Computed values

## GaP4Si2Zn in C2, monoclinic
r2SCAN+rVV10 results
computed minimum vertical gap between the valence and conduction bands: 1.27 eV